Computed values

gas-phase abstraction Ru(EtCp)2 + OH → Ru(cyclo[C(CH2CH2)CHCHCHCH])(EtCp) + H2O by PW6B95-D3(BJ)//ωB97X-D3(BJ) (remark: the same calculation in ωB97M-V missed its lab check on transition metals' reaction enthalpies) → reaction enthalpy at 298 K -69.0 kJ/mol
hydroxylated m-ZrO2(-111) at a bridging OH coverage of 4.5 nm⁻², O atom (bonded to Ru, and to Zr of the surface; one of 2 alike) of intact adsorbed RuO4, at a coverage of 0.75/nm² by r²SCAN ΔSCF on r²SCAN+rVV10 geometries (remark: its lab check passed, but had no case like this; a bond of the surface opens; less sure, as electrons probably drifted into a level that the hole pulls down) → core-level O 1s binding energy (from the vacuum level of the adsorbate-free surface, calibrated to one measured line) 535.31 eV, core-level O 1s binding-energy shift (relative to the substrate's own line) 0.65 eV, final-state (screening) part of the O 1s shift (relative to the substrate's own line) -0.83 eV